Calculated properties

- HI* on NbSi2(10-12) (Si-terminated) with 7.8 F per nm² pre-adsorbed, 1.53 nm² of surface per periodic cell: rev-vdW-DF2 (remark: the surface itself rearranges; the layer rearranges into a lower form than its reference) nearest surface Nb distance from adsorbate I 3.16 Å, adsorbate I–H bond length 1.64 Å